DFT results

Task: estimate the rev-vdW-DF2 result for an ordered monolayer of the phosphonic acid C12H24F3O3P (R-PO(OH)2 → RPO3H* + H*, R = 12,12,12-trifluorododecyl, H* on a surface anion) on WO$_3$(001) (monoclinic, clean surface) (packing density 3.69 molecules/nm², 2 per supercell) (remark: this kind of calculation missed its lab check; such tilts were far too large; protons moved, so the layer isn't quite the equation's product).
Answer: mean tilt of the tails from the surface normal 49 degrees